DFT results

PBE run on Lu4Co2Ni11B4 (No. 65) finished: ΔE_f = -0.36 eV per atom
PET-OMat-S (machine-learned potential) run on half-Heusler MnPtSn finished: ΔE_f = -0.36 eV per atom
SevenNet-l3i5+D3(BJ) (machine-learned potential) run on AgBiCl4 (No. 12) finished: ΔE_f = -0.87 eV per atom
LDA run on Ni2InAs (No. 31) finished: ΔE_f = -0.31 eV per atom